Calculated properties

Cd₂Sn₂PSb₃ (C2) was studied in PBEsol, where its shear modulus (Hill average) equals 20.28 GPa, its Young's modulus (Hill average) equals 53.20 GPa and its Poisson's ratio (Hill average) equals 0.311.

Within PET-MAD-S 1.6 (machine-learned potential), ZnInPSe (R3m) is found to have a shear modulus (Hill average) of 28.56 GPa, a Young's modulus (Hill average) of 74.07 GPa, a Poisson's ratio (Hill average) of 0.297, a longitudinal speed of sound in a polycrystal of 4.473 km/s, a transverse speed of sound in a polycrystal of 2.405 km/s and an elastic Debye temperature of 275.7 K.

ScSiTe₃ (P3̄1m) was studied in PET-OMat-S+D3(BJ) (machine-learned potential), where its shear modulus (Hill average) equals 19.70 GPa, its Young's modulus (Hill average) equals 48.07 GPa, its elastic constant C11 equals 75.32 GPa, its elastic constant C12 equals 16.11 GPa, its elastic constant C13 equals 14.15 GPa and its elastic constant C33 equals 34.99 GPa.

Within PET-OMat-S (machine-learned potential), PuZnGa (Imma) is found to have a shear modulus (Hill average) of 27.75 GPa, a Young's modulus (Hill average) of 73.32 GPa, a highest zone-centre vibration of the computed cell of 222.5 cm⁻¹, an energy of mixing from PuZn2 and PuGa2 in the Fd-3m structure of -33.13 meV/atom, a Poisson's ratio (Hill average) of 0.321 and a longitudinal speed of sound in a polycrystal of 3.108 km/s.